{"formula": "bare Ru(0001)", "case": "full inhibitor layer of benzoic acid (bound by PhCOOH → C7H5O2* + ½ H2), 1.57 nm² cell, 1.9 molecules per nm²", "xc": "r²SCAN+rVV10", "average length of the O–Ru bonds anchoring the molecules to the surface [Å]": 2.11, "average length of the C–Ru bonds anchoring the molecules to the surface [Å]": 2.33, "mean Q_Bader of a molecule's largest adsorbed fragment [e]": -1.21, "μ_cell(inhibited) − μ_cell(uninhibited), positive for the positive end outward [e Å]": 0.82}